Simulation summary

| Crystal | Space group | Method | Remark | Formation energy [eV/atom] |
|---|---|---|---|---|
| TiCrN | P4/nmm | PET-OMat-S (machine-learned potential) | - | -1.15 |
| tetragonal CaMg4Pd2 | P42/mnm, No. 136 | HSE06 | doubtful: it includes the strain energy of another functional's geometry | -0.54 |
| Ag3AuGa3 | Amm2 | r2SCAN | - | 0.03 |
| GaNbO4 | C2/m | SevenNet-0+D3(BJ) (machine-learned potential) | - | -2.30 |